HISS + transition-state theory with r2SCAN prefactors run on oxygen vacancy (V_O) in amorphous indium gallium zinc oxide with In:Ga:Zn = 1:4:1, 174-atom model no. 5 (remark: a learned potential made the glass; not checked against measurements) finished: common logarithm of the defect's diffusion coefficient in cm² s⁻¹, charge state +2, 100 °C = -24.6, common logarithm of the defect's diffusion coefficient in cm² s⁻¹, charge state +2, 200 °C = -19.4, common logarithm of the defect's diffusion coefficient in cm² s⁻¹, charge state +2, 300 °C = -16.0, common logarithm of the defect's diffusion coefficient in cm² s⁻¹, charge state +2, 400 °C = -13.7
HSE06 + transition-state theory with r2SCAN prefactors run on interstitial H in non-crystalline In-Zn oxide of metal ratio In:Zn = 2:1, 168-atom model no. 5 (remark: a learned potential made the glass; the activation energy is too high, to judge by measurements) finished: common logarithm of the defect's diffusion coefficient in cm² s⁻¹, charge state +1, 100 °C = -18.8, common logarithm of the defect's diffusion coefficient in cm² s⁻¹, charge state +1, 200 °C = -15.0, common logarithm of the defect's diffusion coefficient in cm² s⁻¹, charge state +1, 300 °C = -12.6, common logarithm of the defect's diffusion coefficient in cm² s⁻¹, charge state +1, 400 °C = -10.8